V_O–N complex near the a-SiO2/a-InGaZnO4 interface (d_int = 1.2 Å (in a-InGaZnO4, from interface #2)) was studied in DFT (r2SCAN) (remark: one site in one model; the glass itself may hold the carrier; the same calculation in HSE06 missed its lab check), where its (0/-1) charge transition level above the VBM of amorphous InGaZnO4 equals 0.49 eV.